Computed values

crystal & case & theory & remark & (+1/0) charge transition level above the VBM of amorphous Si2N2O [eV] & (+1/0) charge transition level below the CBM of amorphous Si2N2O [eV] & thermodynamic charge-state transition energy (-1/-2) from the top of the silicon valence band [eV] & EC − Et (-1/-2, Si) [eV] & (-1/-2) charge transition level above the VBM of amorphous Si2N2O [eV] & (-1/-2) charge transition level below the CBM of amorphous Si2N2O [eV] \\
\hline
vacant Si site near the boundary between Si2N2O and a Si(001) substrate & 5.2 Å from interface 1 into the Si, bonded to 4 Si atoms & HSE06 hybrid DFT & one site in one model; one charge is only metastable; a nearby site is lower; a lower state of another sort isn't counted; this method missed its lab check & 1.26 & 3.75 & 1.14 & -0.02 & 2.63 & 2.38 \\